Computed values

B2Rh2Zn (I4/mmm)
functional: DFT-r2SCAN
PDOS(EF) of rhodium 4d orbitals per eV per atom of Rh: 0.42
PDOS(EF) of zinc 3d orbitals per eV per atom of Zn: 0.004
PDOS(EF) of boron 2p orbitals per eV per atom of B: 0.087

Ag4Bi3GeTe8 (R-3m)
functional: r²SCAN+rVV10
PDOS(EF) of silver 4d orbitals per eV per atom of Ag: 0.084
PDOS(EF) of bismuth 6s orbitals per eV per atom of Bi: 0.063
PDOS(EF) of bismuth 6p orbitals per eV per atom of Bi: 0.043
PDOS(EF) of germanium 4s orbitals per eV per atom of Ge: 0.22
PDOS(EF) of germanium 4p orbitals per eV per atom of Ge: 0.046
PDOS(EF) of tellurium 5s orbitals per eV per atom of Te: 0.005

Al16Ni7Zr6 (Fm-3m)
functional: DFT-r2SCAN
PDOS(EF) of zirconium 4d orbitals per eV per atom of Zr: 1.01
PDOS(EF) of nickel 3d orbitals per eV per atom of Ni: 0.26
PDOS(EF) of aluminum 3p orbitals per eV per atom of Al: 0.20

Al3Co2Si (Fd-3m)
functional: DFT-r2SCAN
PDOS(EF) of cobalt 3d orbitals per eV per atom of Co: 0.37
PDOS(EF) of aluminum 3p orbitals per eV per atom of Al: 0.092
PDOS(EF) of silicon 3p orbitals per eV per atom of Si: 0.15

RuTaTiW (P4mm)
functional: DFT-r2SCAN
PDOS(EF) of titanium 3d orbitals per eV per atom of Ti: 0.34
PDOS(EF) of tantalum 5d orbitals per eV per atom of Ta: 0.33
PDOS(EF) of tungsten 5d orbitals per eV per atom of W: 0.78
PDOS(EF) of ruthenium 4d orbitals per eV per atom of Ru: 0.33

CrNb2Ru (Fm-3m)
functional: DFT-r2SCAN
PDOS(EF) of niobium 4d orbitals per eV per atom of Nb: 0.25
PDOS(EF) of chromium 3d orbitals per eV per atom of Cr: 0.54
PDOS(EF) of ruthenium 4d orbitals per eV per atom of Ru: 0.19

Ca2In2LaMg2 (R-3m)
functional: DFT-r2SCAN
PDOS(EF) of calcium 3d orbitals per eV per atom of Ca: 0.48
PDOS(EF) of lanthanum 5d orbitals per eV per atom of La: 0.99
PDOS(EF) of lanthanum 4f orbitals per eV per atom of La: 0.052
PDOS(EF) of indium 5s orbitals per eV per atom of In: 0.007
PDOS(EF) of indium 5p orbitals per eV per atom of In: 0.27

PuScSn6 (P4/mmm)
functional: DFT-r2SCAN
PDOS(EF) of plutonium 6d orbitals per eV per atom of Pu: 0.35
PDOS(EF) of plutonium 5f orbitals per eV per atom of Pu: 2.07
PDOS(EF) of scandium 3d orbitals per eV per atom of Sc: 0.58
PDOS(EF) of tin 5s orbitals per eV per atom of Sn: 0.066
PDOS(EF) of tin 5p orbitals per eV per atom of Sn: 0.29

BiCoRuO6 (P312)
functional: r²SCAN+U
PDOS(EF) of bismuth 6s orbitals per eV per atom of Bi: 0.058
PDOS(EF) of bismuth 6p orbitals per eV per atom of Bi: 0.030
PDOS(EF) of cobalt 3d orbitals per eV per atom of Co: 0.15
PDOS(EF) of ruthenium 4d orbitals per eV per atom of Ru: 0.58
PDOS(EF) of oxygen 2p orbitals per eV per atom of O: 0.19

AcCeO2Sb (I4mm)
functional: DFT-r2SCAN
PDOS(EF) of oxygen 2p orbitals per eV per atom of O: 0.034

In11Y3 (Immm)
functional: DFT-r2SCAN
PDOS(EF) of yttrium 4d orbitals per eV per atom of Y: 0.70
PDOS(EF) of indium 5s orbitals per eV per atom of In: 0.11
PDOS(EF) of indium 5p orbitals per eV per atom of In: 0.23

AlMn8Zr3 (P3m1)
functional: DFT-r2SCAN
PDOS(EF) of zirconium 4d orbitals per eV per atom of Zr: 0.69
PDOS(EF) of manganese 3d orbitals per eV per atom of Mn: 0.51
PDOS(EF) of aluminum 3p orbitals per eV per atom of Al: 0.26

AuGeNd (P63mc)
functional: DFT-r2SCAN
PDOS(EF) of neodymium 5d orbitals per eV per atom of Nd: 0.51
PDOS(EF) of gold 5d orbitals per eV per atom of Au: 0.036
PDOS(EF) of germanium 4s orbitals per eV per atom of Ge: 0.007
PDOS(EF) of germanium 4p orbitals per eV per atom of Ge: 0.12

Ba2BiSn2 (Cmmm)
functional: r²SCAN+rVV10
PDOS(EF) of barium 5d orbitals per eV per atom of Ba: 0.28
PDOS(EF) of tin 5s orbitals per eV per atom of Sn: 0.040
PDOS(EF) of tin 5p orbitals per eV per atom of Sn: 0.32
PDOS(EF) of bismuth 6s orbitals per eV per atom of Bi: 0.031
PDOS(EF) of bismuth 6p orbitals per eV per atom of Bi: 0.20

Mn3Ni (P63/mmc)
functional: DFT-r2SCAN
PDOS(EF) of manganese 3d orbitals per eV per atom of Mn: 0.35
PDOS(EF) of nickel 3d orbitals per eV per atom of Ni: 0.25

HfPd4Pt4 (I4/mmm)
functional: DFT-r2SCAN
PDOS(EF) of hafnium 5d orbitals per eV per atom of Hf: 0.19
PDOS(EF) of palladium 4d orbitals per eV per atom of Pd: 1.09
PDOS(EF) of platinum 5d orbitals per eV per atom of Pt: 1.17